First-principles data

B_Ta in a-Cu50Ta50 (mean over sites) was studied in PBEsol on r²SCAN geometries (remark: not checked against measurements; a learned potential made the glass; other atoms move most in some hops; some hops don't start from their lowest state; only 1 site gave a value; sites were chosen for an easy hop of the host's atom), where its migration energy for exchange with a neighbouring Ta vacancy equals 0.49 eV.